rev-vdW-DF2//r2SCAN+rVV10 gives the reaction AsH3(g) → AsH2* + H* (dissociative adsorption) at the two atoms of one dimer (bare Si and bare Si) on 2×1-reconstructed Si(001), otherwise Br-terminated (2.36 nm² cell) (remark: not checked against measurements) an adsorption energy prior to reaction, negative for binding of -1.01 eV and an energy of the product relative to the separated reactants of -2.38 eV.
optB88-vdW//rev-vdW-DF2 predicts that SiClF* → SiCl* + F* on the Ni/Si-terminated NiSi(010) surface (lattice parameters b < a < c) (remark: the same calculation in rev-vdW-DF2 missed its lab check) has a barrier height from the adsorbed reactant to the transition state of 0.39 eV.
r2SCAN predicts that substitutional Na in tantalum metal [Im-3m] (remark: not checked against measurements) has a Na defect formation energy (reference: elemental bulk Na) of 3.45 eV.
PBEsol gives the (6 5 -1) facet of ruthenium monoaluminide [Pm-3m] (unreconstructed, vicinal to (110)) (remark: not checked against measurements) an E_vac − E_F of 4.76 eV.
HISS + transition-state theory with a kT/h prefactor gives a regular Si-Si bond near the interface of Si4O5N2 on Si(001) (0.1 Å into the amorphous Si4O5N2 from interface 2, total charge +1, reaction: Si-H-Si → Si-Si + H on a nearby anion) (remark: one path at one site in one model; an end point may not be fully relaxed; more than one step, with one saddle converged; the products have a lower arrangement; not checked against measurements) a log10 of the ZPE-corrected reverse rate constant in s⁻¹ at 125 °C of 0.3 and a log10 of the ZPE-corrected reverse rate constant in s⁻¹ at 400 °C of 5.7.
rev-vdW-DF2//r2SCAN+rVV10 predicts that the reaction O-H* + HfCp(NMe2)3 → O-Hf(C5H5)(NMe2)2* + HNMe2 (HfCp(NMe2)3 = (cyclopentadienyl)tris(dimethylamido)hafnium) at a full inhibitor layer of trimethoxy(propyl)silane (bound by Si(nPr)(OMe)3 + H* → SiC5H13O2* + CH4O; 2.8 per nm²) on amorphous SiO2 film surface with an areal OH density of 4.1/nm² (1.45 nm² cell) (remark: not checked against measurements; a spectator ligand has slipped on or left its metal; one patch of a glass that a learned potential made; the slab has a lower form) has a final-state energy with products adsorbed, relative to reactants at infinite separation of 2.67 eV.
HSE06 gives Si on Ga's site near the interface of Si3N4 on the polar faces of GaN (5.9 Å into the GaN from interface 1, the Ga face, (0001), of GaN against Si3N4, at a site bonded to 4 N) (remark: one site in one model) a net spin polarization N↑ − N↓ in charge state +1 of 0.00 μB, a minimum bond length at the Si atom (Si–N bond), charge state +1 of 1.779 angstrom and an IAO charge of the Si atom, charge state +1 of 1.44 e.
rev-vdW-DF2//r2SCAN+rVV10 predicts that adsorption system of BCl3 on hydroxylated HfO2(-111) (monoclinic phase), 2.3 terminal and 2.3 bridging OH nm^-2 (coverage 0.76 per nm², intact) (remark: not checked against measurements; a bond of the surface opens) has an energy of adsorption, negative when adsorption is favorable of -2.06 eV.
r2SCAN+rVV10 predicts that one O atom on free-standing monolayer 1H-MoS2 with O in place of one S of the upper face (at the transition state for passing through) (remark: bonds of the sheet break open; changing places with one of the sheet's atoms may be far easier) has a calculated gap between the highest occupied and lowest unoccupied states at Γ for a sheet supercell of 81 atoms of 0.80 eV.
r2SCAN predicts that P at the bcc Mo Σ9 (114)[1-10] symmetric tilt GB (substituting on the most compressed Mo site, one solute atom per 0.84 nm²) (remark: this method missed its lab check) has a solute segregation energy, referenced to a substitutional site in bulk Mo (negative values favour segregation) of -2.12 eV.
r2SCAN-D4//ωB97X-D3(BJ) gives dissociative electron capture by gaseous TiH2Cl2 to give TiHCl2 + H⁻ (remark: not checked against measurements) an E_th (thermochemical, 0 K) of 1.68 eV.
r2SCAN-D4//ωB97X-D3(BJ) gives the abstraction TaI5(g) + H(g) → TaI4(g) + HI(g) (remark: the same calculation in ωB97M-V missed its lab check on transition metals' reaction enthalpies; strong spin-orbit coupling is left out) a 298 K reaction enthalpy of -113.1 kJ mol⁻¹.